cubic silver oxide [Pn-3m] by PBEsol (remark: doubtful) => stiffness matrix element C11 89.53 GPa, stiffness matrix element C12 87.27 GPa
Ca2CuS3 [P-6] by PET-OMat-S (machine-learned potential) => stiffness matrix element C11 48.84 GPa, stiffness matrix element C12 71.16 GPa, stiffness matrix element C13 17.29 GPa, stiffness matrix element C33 48.75 GPa, stiffness matrix element C44 -2.79 GPa
InBN2 [P3m1] by PET-OMAD-S (machine-learned potential) (remark: doubtful: the cell is unstable against strain in DFT) => stiffness matrix element C11 97.77 GPa, stiffness matrix element C12 248.5 GPa, stiffness matrix element C13 110.1 GPa, stiffness matrix element C33 547.2 GPa, stiffness matrix element C44 62.77 GPa
TaWMoN3 [P-6] by MACE-MPA-0 (machine-learned potential) => stiffness matrix element C11 369.6 GPa, stiffness matrix element C12 369.5 GPa, stiffness matrix element C13 248.9 GPa, stiffness matrix element C33 560.7 GPa, stiffness matrix element C44 71.74 GPa